DFT results

r2SCAN predicts that silicon-site iron (Fe_Si) in beta-silicon nitride has a shortest Fe–N bond length, q = 0 of 1.82 Å, a Fe off-site displacement, q = 0 of 0.02 Å, a shortest Fe–N bond length, q = -1 of 1.89 Å, a Fe off-site displacement, q = -1 of 0.05 Å, a shortest Fe–N bond length, q = -2 of 1.94 Å and a Fe off-site displacement, q = -2 of 0.09 Å.